Simulation summary

compound  symmetry  system  theory  remark  result
Ru2Rh2Co3  R3m  -  r2SCAN meta-GGA  -  cell length a 2.640 Å; length of lattice vector c 44.26 Å; mass density 10.90 g/cm^3; average nearest-neighbour interatomic distance 2.561 Å; minimum nearest-neighbour distance 2.469 Å
gallium vanadium oxide (Ga₂V₂O₇)  C2/m  (110) surface, thickness t = 14.6 Å  r2SCAN+rVV10  -  surface formation energy 0.94 J/m^2
MnAg₄Pt₄ intermetallic  Cm  -  r2SCAN meta-GGA  -  electronic DOS in a window of about ±0.4 eV centered on the Fermi energy 0.455 states/eV per atom; spin polarization ratio near the Fermi energy -0.60 %; largest on-site spin moment 4.114 μ_B
calcium ruthenium copper silicide (CaRuCuSi₂)  I4̄m2  (100) surface, thickness t = 8.0 Å  PET-MAD-S 1.6 (machine-learned potential)  -  surface formation energy 1.52 J/m^2
Cr₂Co₂Ni₃Pt intermetallic  Fmmm  -  r2SCAN meta-GGA  doubtful  isotropic shear modulus μ (Hill approximation) 72.52 GPa; Hill Young's modulus EH 182.5 GPa; maximum zone-centre vibrational frequency of the computational cell 311.4 1/cm; mixing energy relative to CrCoPt₂ and CrCoNi₂ in the P4/mmm structure 10.54 meV per atom; Voigt-Reuss-Hill Poisson ratio ν_VRH 0.258; aggregate compressional wave velocity VP 4.605 km s⁻¹
V₂FeGa intermetallic  Ama2  -  DFT-LDA  -  electronic DOS in a window of about ±0.4 eV centered on the Fermi energy 0.779 states/eV per atom
WMoIrAg intermetallic  -  (001)-oriented film, ~10 Å thick, indexed on the ordered crystal's axes, outermost Mo replaced by Ru  HISS+SOC  -  work function 4.33 eV
palladium zinc silicide (Pd₅Zn₂Si)  Pbam  (100) surface, thickness t = 10.7 Å  PET-OMAD-S (machine-learned potential)  -  surface formation energy 1.56 J/m^2
K₂CdGeSe₃S  Cm  -  r2SCAN meta-GGA  -  ΔEf -0.97 eV/atom
WVS₂Se₂  Pm  Sᵢ⁰ center, 24-site supercell  r2SCAN+D3(BJ)  -  largest host-atom relaxation distance 1.423 Å
Gd₂GeO₅  P2₁/c  W_{Ge} center, 1/4 substitution  OFR2  doubtful: it includes the strain energy of another functional's geometry  energy of substitution 1.18 eV
PbSnSeTe  Pmm2  I_{Te} center (next to 4 Pb and 2 Sn), 1/8 substitution  r2SCAN meta-GGA  -  cell length a 4.422 Å; lattice constant b 6.333 Å; length of lattice vector c 9.075 Å; mean dopant–neighbour distance over the 6 closest atoms 3.357 Å; relative change in volume per atom 1.174 %
ThSe  Pm-3m  (110) surface, 5.1 Å film  TASK  -  work function 0.94 eV
zinc diphosphide  Pna2₁  (010) surface, thickness t = 10.2 Å  BEEF-vdW  -  work function 4.94 eV
monoclinic barium carbonate  P2₁/m  Cuᵢ⁰ center, 40-atom supercell, referenced to the pure elements  r2SCAN+rVV10  -  energy of formation 4.46 eV
NbSiSb  P4/nmm  Ga_{Sb} center, 1/8 substitution  r2SCAN meta-GGA  -  electronic DOS in a window of about ±0.4 eV centered on the Fermi energy 0.241 states/eV per atom